Calculated properties

* a-InGaZnO (In:Ga:Zn = 1:1:2), O atom (of a hydroxyl; neighbours Ga at 1.93 Å (which has 4 O), Zn at 2.06 Å (4 O), In at 2.31 Å (6 O); H at 0.982 Å; 0.98 Å from the defect) at interstitial H (charge +1; as a hydroxyl; nearest metals Ga at 2.4 Å, Zn at 2.5 Å, Ga at 2.7 Å, Zn at 2.8 Å and In at 2.9 Å), broadened by 1 eV, energy scale aligned to the experimental peak of ZnO: LAK with a full core hole on r²SCAN geometries (remark: such values missed their lab check; a learned potential made the glass) O K-edge absorption onset at a cross section of 0.25 Mb 534.25 eV, intensity-weighted mean energy of the O K-edge absorption (528–548 eV) 539.49 eV, X-ray absorption peak energy E_p (O K edge, 1st of 2 peaks) 536.5 eV, energy of the 2nd of 2 maxima in the oxygen K-edge X-ray absorption spectrum 539.2 eV
* amorphous InGaZnO4 quenched at 3 K/ps, O atom (neighbours Ga at 1.92 Å (which has 5 O), Zn at 1.97 Å (3 O), In at 2.30 Å (5 O), In at 2.37 Å (6 O); 3.67 Å from the defect) at an O vacancy (charge +2; the missing O was bonded to 1 In, 1 Ga and 1 Zn; nearest metals Zn at 2.3 Å, Zn at 2.8 Å, Ga at 3.0 Å, Ga at 3.0 Å and In at 3.2 Å), broadened by 1 eV, energy scale aligned to the experimental peak of ZnO: LAK with a full core hole on r²SCAN geometries (remark: such values missed their lab check; a learned potential made the glass) O K-edge absorption onset at a cross section of 0.25 Mb 532.10 eV, intensity-weighted mean energy of the O K-edge absorption (528–548 eV) 538.14 eV, X-ray absorption peak energy E_p (O K edge, 1st of 3 peaks) 534.4 eV, energy of the 2nd of 3 maxima in the oxygen K-edge X-ray absorption spectrum 537.7 eV, O K-edge absorption peak energy (3rd of 3 peaks) 545.5 eV
* amorphous In-Ga-Zn oxide (In:Ga:Zn = 1:1:4), O atom (neighbours Zn at 1.90 Å (which has 5 O), Zn at 1.90 Å (4 O), Zn at 1.94 Å (4 O)), defect-free, quenched sample 5, 1 eV broadening, energy scale calibrated to ZnO's measured peak: r²SCAN with a full core hole (remark: such values missed their lab check; a learned potential made the glass) O K-edge absorption onset at a cross section of 0.25 Mb 531.75 eV, intensity-weighted mean energy of the O K-edge absorption (528–548 eV) 538.71 eV, X-ray absorption peak energy E_p (O K edge, 1st of 3 peaks) 533.7 eV, energy of the 2nd of 3 maxima in the oxygen K-edge X-ray absorption spectrum 541.3 eV, O K-edge absorption peak energy (3rd of 3 peaks) 543.1 eV
* a-InGaZnO (In:Ga:Zn = 1:3:2), O atom (neighbours Ga at 1.84 Å (which has 4 O), Zn at 1.90 Å (4 O), Zn at 1.91 Å (4 O); 3.25 Å from the defect) at an O vacancy (charge 0; the missing O was bonded to 2 In and 1 Ga; nearest metals In at 1.3 Å, In at 1.8 Å, Ga at 2.9 Å, Zn at 3.3 Å and Zn at 3.5 Å), broadened by 1 eV, energy scale aligned to the experimental peak of ZnO: LAK with a full core hole on r²SCAN geometries (remark: such values missed their lab check; a learned potential made the glass) O K-edge absorption onset at a cross section of 0.25 Mb 532.53 eV, intensity-weighted mean energy of the O K-edge absorption (528–548 eV) 538.73 eV, X-ray absorption peak energy E_p (O K edge, 1st of 3 peaks) 535.0 eV, energy of the 2nd of 3 maxima in the oxygen K-edge X-ray absorption spectrum 537.8 eV, O K-edge absorption peak energy (3rd of 3 peaks) 543.5 eV
* non-crystalline Ga-Zn oxide of metal composition Ga:Zn = 2:1, O atom (neighbours Ga at 1.86 Å (which has 4 O), Ga at 1.87 Å (4 O), Ga at 1.90 Å (5 O)), no defects, quench #6, broadening = 1 eV, energy calibrated to expt. ZnO peak: LAK with a full core hole on r²SCAN geometries (remark: such values missed their lab check; a learned potential made the glass) O K-edge absorption onset at a cross section of 0.25 Mb 533.08 eV, intensity-weighted mean energy of the O K-edge absorption (528–548 eV) 538.69 eV, X-ray absorption peak energy E_p (O K edge, 1st of 2 peaks) 534.5 eV, energy of the 2nd of 2 maxima in the oxygen K-edge X-ray absorption spectrum 538.0 eV
* non-crystalline Ga-Zn oxide of metal composition Ga:Zn = 1:2, mean spectrum of 8 random O atoms, no defects, quench #5, broadening = 1 eV, energy calibrated to expt. ZnO peak: r²SCAN with a full core hole (remark: such values missed their lab check; a learned potential made the glass) O K-edge absorption onset at a cross section of 0.25 Mb 532.40 eV, intensity-weighted mean energy of the O K-edge absorption (528–548 eV) 538.66 eV, energy of the absorption maximum in the single-peaked O K-edge spectrum 534.5 eV
* non-crystalline In-Ga oxide of metal composition In:Ga = 2:1, O atom (neighbours Ga at 2.08 Å (which has 5 O), In at 2.17 Å (4 O), In at 2.25 Å (5 O), In at 2.32 Å (6 O); 3.05 Å from the defect) at an O vacancy (charge +2; the missing O was bonded to 3 In; nearest metals In at 2.3 Å, In at 2.6 Å, Ga at 2.9 Å, In at 3.3 Å and Ga at 3.4 Å), broadened by 1 eV, energy scale aligned to the experimental peak of ZnO: r²SCAN with a full core hole (remark: such values missed their lab check; a learned potential made the glass) O K-edge absorption onset at a cross section of 0.25 Mb 530.73 eV, intensity-weighted mean energy of the O K-edge absorption (528–548 eV) 538.04 eV, X-ray absorption peak energy E_p (O K edge, 1st of 3 peaks) 532.3 eV, energy of the 2nd of 3 maxima in the oxygen K-edge X-ray absorption spectrum 534.3 eV, O K-edge absorption peak energy (3rd of 3 peaks) 539.5 eV
* non-crystalline In-Zn oxide of metal composition In:Zn = 1:5, O atom (neighbours Zn at 1.93 Å (which has 4 O), Zn at 2.04 Å (4 O), Zn at 2.07 Å (4 O), In at 2.18 Å (5 O)), no defects, quench #3, broadening = 1 eV, energy calibrated to expt. ZnO peak: r²SCAN with half a core hole (remark: such values missed their lab check; a learned potential made the glass) O K-edge absorption onset at a cross section of 0.25 Mb 531.30 eV, intensity-weighted mean energy of the O K-edge absorption (528–548 eV) 538.74 eV, X-ray absorption peak energy E_p (O K edge, 1st of 5 peaks) 533.3 eV, energy of the 2nd of 5 maxima in the oxygen K-edge X-ray absorption spectrum 537.7 eV, O K-edge absorption peak energy (3rd of 5 peaks) 540.8 eV, energy position of peak 4 of 5 in the O K-edge X-ray absorption near-edge structure 542.9 eV
* non-crystalline In-Zn oxide of metal composition In:Zn = 5:1, O atom (neighbours In at 2.10 Å (which has 5 O), In at 2.14 Å (5 O), In at 2.20 Å (5 O), In at 2.55 Å (7 O)), no defects, quench #3, broadening = 1 eV, energy calibrated to expt. ZnO peak: r²SCAN with half a core hole (remark: such values missed their lab check; a learned potential made the glass) O K-edge absorption onset at a cross section of 0.25 Mb 531.39 eV, intensity-weighted mean energy of the O K-edge absorption (528–548 eV) 537.97 eV, X-ray absorption peak energy E_p (O K edge, 1st of 2 peaks) 533.3 eV, energy of the 2nd of 2 maxima in the oxygen K-edge X-ray absorption spectrum 537.9 eV
* non-crystalline Ga-Zn oxide of metal composition Ga:Zn = 1:1, O atom (neighbours Ga at 1.85 Å (which has 5 O), Ga at 1.97 Å (5 O), Zn at 2.00 Å (5 O)), no defects, quench #5, broadening = 1 eV, energy calibrated to expt. ZnO peak: r²SCAN with a full core hole (remark: such values missed their lab check; a learned potential made the glass) O K-edge absorption onset at a cross section of 0.25 Mb 531.73 eV, intensity-weighted mean energy of the O K-edge absorption (528–548 eV) 538.88 eV, X-ray absorption peak energy E_p (O K edge, 1st of 2 peaks) 534.0 eV, energy of the 2nd of 2 maxima in the oxygen K-edge X-ray absorption spectrum 538.8 eV
* non-crystalline In-Ga oxide of metal composition In:Ga = 1:1, O atom (neighbours Ga at 1.84 Å (which has 4 O), Ga at 1.85 Å (4 O), In at 2.20 Å (6 O)), no defects, quench #6, broadening = 1 eV, energy calibrated to expt. ZnO peak: r²SCAN with half a core hole (remark: such values missed their lab check; a learned potential made the glass) O K-edge absorption onset at a cross section of 0.25 Mb 532.72 eV, intensity-weighted mean energy of the O K-edge absorption (528–548 eV) 539.21 eV, X-ray absorption peak energy E_p (O K edge, 1st of 2 peaks) 534.5 eV, energy of the 2nd of 2 maxima in the oxygen K-edge X-ray absorption spectrum 538.9 eV
* a-InGaZnO (In:Ga:Zn = 2:2:1), O atom (neighbours Ga at 1.83 Å (which has 4 O), Zn at 1.92 Å (4 O), In at 2.07 Å (5 O)), no defects, quench #7, broadening = 1 eV, energy calibrated to expt. ZnO peak: r²SCAN with half a core hole (remark: such values missed their lab check; a learned potential made the glass) O K-edge absorption onset at a cross section of 0.25 Mb 531.94 eV, intensity-weighted mean energy of the O K-edge absorption (528–548 eV) 538.97 eV, X-ray absorption peak energy E_p (O K edge, 1st of 2 peaks) 537.9 eV, energy of the 2nd of 2 maxima in the oxygen K-edge X-ray absorption spectrum 542.3 eV